Pb₄CdSe₂Te₃ (R3m, rhombohedral) was studied in r2SCAN-L, where its calculated energy band gap equals 0.9 eV.
Within DFT-PBEsol, AuCu2PSe4 (I-42m) is found to have a calculated energy band gap of 0.0 eV.
Within PBEsol+DMFT, SrCaCoAl (Cm) is found to have a calculated energy band gap of 0.0 eV.
Within r2SCAN+D3(BJ), Sn₂PtS₄Se₂ (P3m1, trigonal) (with the lattice vectors of Ti₂PtS₄Se₂) is found to have a calculated energy band gap of 0.5 eV.